Calculated properties

Within r2SCAN, a neutral N vacancy (next to 2 Hf, 2 Nb and 2 Zr) in Hf2ZrNbN4 [P4/mmm] (32-atom cell) is found to have a near-Fermi-level density of states (DOS, window half-width ≈ 0.4 eV) of 0.339 states/eV per atom.
Within MS-B86bl, HfZr3Co4Ni4Zn4 [No. 215] is found to have a near-Fermi-level density of states (DOS, window half-width ≈ 0.4 eV) of 0.710 states/eV per atom.